Computed values

BO3SbSr3 in P63/mmc, Ge replacing Sb (GeSb), 1 in 6 / sX-LDA / theoretical widest gap near the Fermi level: 1.572 eV / theoretical gap between filled and empty levels: 0.152 eV / net spin moment of the cell: 1 μB / largest spin moment on one atom: 0.286 μB